Simulation summary

Crystal & Symmetry & System & lab value & Functional & ΔEf [eV/atom] \\
\hline
Sr4Ga11Ge12 & Pm-3n & - & - & DFT (r2SCAN) & -0.30 \\
TiTe & P4/nmm & - & - & r2SCAN+D4 & -0.79 \\
Cu2MgGeO4 & C2/m & - & - & DFT (r2SCAN) & -1.64 \\
Bi2Sn2Se5 & P-3m1 & - & - & DFT (r2SCAN) & -0.42 \\
Na2AuP & Cmcm & - & - & hybrid DFT (HSE06) & -0.51 \\
Pt3S & I4/mmm & - & - & r2SCAN+rVV10 & -0.01 \\
AlGeSe3 & R-3 & - & - & r2SCAN+rVV10 & -0.63 \\
Ir3Ge2Te & P212121 & spin polarization neglected & - & r2SCAN+rVV10 & -0.20 \\
Ba3La2Ge2Se4 & P63/mmc & - & - & r2SCAN+rVV10 & -1.91 \\
WTc & P42/mmc & - & - & DFT (r2SCAN) & 0.09 \\
Hf(SeO3)2 & R-3 & - & - & r2SCAN+rVV10 & -1.81 \\
LiBO2 & C2/m & - & LiBO2 (P21/c): formation enthalpy -1032.2 kJ/mol (298.15 K) & DFT (r2SCAN) & -2.33 \\
CsNd2Br7 & Cmc21 & - & - & DFT (r2SCAN) & -2.18 \\
Sr2AgSc2Ge2VO12 & Ibca & - & - & DFT (r2SCAN) & -2.72 \\
NiPt7Si4 & P-42m & - & - & DFT (r2SCAN) & -0.72 \\
K2V3O8 & P4bm & - & - & hybrid DFT (HSE06) & -2.49 \\